Simulation summary

KLaNbRuO6 (space group F-43m), +1.5% uniaxial strain along [111] / SevenNet-l3i5 (machine-learned potential) / energy relative to the unstrained cell: -5.105 meV/atom / uniaxial stress, positive in tension: 0.002 GPa
Zn2Te3O8 (space group C2/c), +2% biaxial strain in the (001) plane / GGA-PBEsol / energy relative to the unstrained cell: 3.332 meV/atom / mean in-plane stress, positive in tension: 1.964 GPa
TiTaNbN3 (space group Imm2), +1.2% shear strain between [010] and [100] / PET-OMat-S (machine-learned potential) / energy relative to the unstrained cell: 0.378 meV/atom / shear stress: 0.992 GPa
wurtzite ZnS (space group P63mc), -1.2% biaxial strain in the (11-20) plane / PBE+D3 / energy relative to the unstrained cell: 2.346 meV/atom / mean in-plane stress, positive in tension: -1.500 GPa
μ-Nb6Co7 (space group R-3m), +3% biaxial strain in the (0001) plane / PET-OMat-S (machine-learned potential) / energy relative to the unstrained cell: 24.96 meV/atom / mean in-plane stress, positive in tension: 8.925 GPa
cubic perovskite BaZrO₃, -1% biaxial strain in the (111) plane / rigid-ion Morse (force field) / energy relative to the unstrained cell: 2.894 meV/atom / mean in-plane stress, positive in tension: -3.170 GPa
Cd₂ZnCl₆, isolated sheet, +3.6% biaxial strain in its plane / SevenNet-0 (machine-learned potential) / energy relative to the unstrained cell: 13.94 meV/atom / mean in-plane stress, positive in tension: 1.380 N/m
HfTiO4 (space group P21212), +1.5% shear strain between [100] and [010] / LDA / energy relative to the unstrained cell: 0.865 meV/atom / shear stress: 1.718 GPa
Ba₁₀N₅ClBr₄ (space group R3̄m), +2.25% uniaxial strain along [11-20], other dimensions held / PET-OMAD-S (machine-learned potential) / energy relative to the unstrained cell: 2.610 meV/atom / uniaxial stress, positive in tension: 1.302 GPa
NiFe (space group R3̄m), -1% uniaxial strain along [11-20] / MEAM (force field) / energy relative to the unstrained cell: 0.754 meV/atom / uniaxial stress, positive in tension: -2.172 GPa
HfMoN₂ (space group P3̄m1), -1.6% biaxial strain in the (11-20) plane / SevenNet-l3i5 (machine-learned potential) / energy relative to the unstrained cell: 8.432 meV/atom / mean in-plane stress, positive in tension: -7.402 GPa
ordered W₀.₅Mo₀.₅S₂ (space group P6̄m2), -1% biaxial strain in the (0001) plane / LDA / energy relative to the unstrained cell: 3.584 meV/atom / mean in-plane stress, positive in tension: -3.179 GPa
SiC2 (space group P-3m1), +0.5% biaxial strain in the (0001) plane / Tersoff (force field) / energy relative to the unstrained cell: 11.99 meV/atom / mean in-plane stress, positive in tension: 26.75 GPa
Pb₈S₆SeTe (space group R3̄m), -1% uniaxial strain along [0001] / GGA-PBE / energy relative to the unstrained cell: 0.454 meV/atom / uniaxial stress, positive in tension: -0.488 GPa
In4GaSb5 (space group Imm2), +2.4% uniaxial strain along [001] / GGA-PBE / energy relative to the unstrained cell: 2.447 meV/atom / uniaxial stress, positive in tension: 0.961 GPa
Pb₄Sn₂S₄TeSe (space group Amm2), +0.5% biaxial strain in the (001) plane / SevenNet-0 (machine-learned potential) / energy relative to the unstrained cell: 0.276 meV/atom / mean in-plane stress, positive in tension: 0.306 GPa
InNbO2Te2 (space group P21), -2% uniaxial strain along [001] / PET-OMat-S (machine-learned potential) / energy relative to the unstrained cell: 1.453 meV/atom / uniaxial stress, positive in tension: -1.013 GPa
ordered Sn₀.₂₅Ge₀.₇₅Te (space group R3̄m), +0.8% biaxial strain in the (10-10) plane / GGA-PBEsol / energy relative to the unstrained cell: 1.041 meV/atom / mean in-plane stress, positive in tension: 0.828 GPa
cubic perovskite BaTiO₃, -2.4% uniaxial strain along [110] / SevenNet-l3i5 (machine-learned potential) / energy relative to the unstrained cell: 6.232 meV/atom / uniaxial stress, positive in tension: -6.399 GPa
Zr₂Nb₃C₂N₃ (space group Cm), +4.5% uniaxial strain along [100], other dimensions held / PET-OMAD-S (machine-learned potential) / energy relative to the unstrained cell: 27.54 meV/atom / uniaxial stress, positive in tension: 16.80 GPa
InSc₃O₆ (space group R3), +2% biaxial strain in the (0001) plane / PET-OMAD-S+D3(BJ) (machine-learned potential) / energy relative to the unstrained cell: 10.09 meV/atom / mean in-plane stress, positive in tension: 6.867 GPa
Mo₃InTe₃ (space group P6₃/m), -1% uniaxial strain along [11-20] / PET-OMAD-S (machine-learned potential) / energy relative to the unstrained cell: 0.193 meV/atom / uniaxial stress, positive in tension: -0.303 GPa
BaSrTi₂O₆ (space group P4mm), -0.8% uniaxial strain along [110] / GGA-PBEsol / energy relative to the unstrained cell: 0.803 meV/atom / uniaxial stress, positive in tension: -2.356 GPa
RuNiAl₂ (space group Cmmm), +3% uniaxial strain along [100], other dimensions held / PET-MAD-S 1.6 (machine-learned potential) / energy relative to the unstrained cell: 10.80 meV/atom / uniaxial stress, positive in tension: 8.855 GPa